La2InCuSi2 (P-6m2, #187) by MACE-MPA-0 (machine-learned potential) → ΔHf -0.54 eV/atom
NaAgTe (Cmme) by TM → ΔHf -0.33 eV/atom
Mg2Pb3S5 (R-3m, #166) by r²SCAN → ΔHf -1.02 eV/atom
CaInAuAl (Cmc21, #36) by r²SCAN → ΔHf -0.62 eV/atom